## unsupported (011) nanosheet comprising 8 cationic layers of orthorhombic Pca21-ZrO$_{2}$, polar axis c, at -3% biaxial strain, bare, faces named by its polarization as cut
r2SCAN+rVV10 results
remark: not checked against measurements; the film left that phase as it relaxed, and what it became depends on the search
surface excess stress per side of the slab, parallel to the 5.12 Å cell axis (negative if compressive): -2.44 N/m
surface excess stress per side of the slab, at right angles to the 5.12 Å cell axis (negative if compressive): 10.26 N/m
unsigned excess shear stress τ per film face along the cell's 5.12 Å side: 0.02 N/m